DFT results

Within r2SCANh, rhombohedral Na2Ga2Te3 [R32] is found to have an E_f of -0.77 eV per atom.
tetragonal LiCuMn3Se4 [P-42m] was studied in r²SCAN, where its E_f equals -0.84 eV per atom.
TiTaFe6 [P-6m2] was studied in r²SCAN, where its max. atomic moment equals 2.48 Bohr magnetons, its saturation magnetization equals 1.35 T and its absolute DOS spin polarization at EF equals 70 %.
The (100) face of monoclinic Ag2FeSbC2O4F12 [Cm] was studied in r2SCAN+rVV10 (remark: may be polar), where its E_surf equals 0.31 J m⁻².
Within r2SCAN+rVV10, orthorhombic GeSbAsSe5 [Pnn2] is found to have a volume of 27.2 Å^3/atom.
Ba2VP4 [I-42d] (double counting: fixed, bands: pbesol, kelvin: 600) was studied in PBEsol+DMFT at 600 K with a fixed double counting, where its magnetic-ion character at the poorer band edge in DMFT, set to 0 if gapless or if a wide band determines the gap equals 0.00 %.
monoclinic Co2VO5 [C2/m] was studied in r2SCAN+U, where its max. atomic moment equals 2.84 Bohr magnetons and its saturation magnetization equals 0.78 T.
cubic Er(OH)Se [P2_13] was studied in r2SCAN+rVV10 (remark: 4f moments left out), where its net spin moment equals 0.00 Bohr magnetons per atom.
Within r²SCAN, Sc2Mn5 [P1] is found to have a max. atomic moment of 3.82 Bohr magnetons, a saturation magnetization of 0.00 T, an absolute DOS spin polarization at EF of 0.00 % and a FM stabilisation energy against the most favourable competing order of -198 meV per magnetic atom.
monoclinic Ga2RuOS2 [P2_1/c] was studied in r2SCAN+rVV10, where its calculated density equals 5.23 g/cm^3, its formation energy ΔEcp relative to the most competing phases equals 276 meV per atom, its cohesive energy equals 4.44 eV per atom and its DOS at EF equals 0.23 per eV per atom.
Within r²SCAN, the (001) face of orthorhombic RuOs2O6 [Pbcn] is found to have an E_surf of 1.62 J m⁻².
Within r2SCAN+rVV10, ZnAuF3 [Pca21] is found to have a net spin moment of 0.00 Bohr magnetons per atom.